Computed values

According to B1WC, AlGaMgSSe2Te (P1) (P1 order with 67% unlike pairs) (remark: doubtful: it includes the strain energy of another functional's geometry) has a relative energy vs. the P1 ordering with 100% heteroatomic pairs of 1.852 meV atom⁻¹.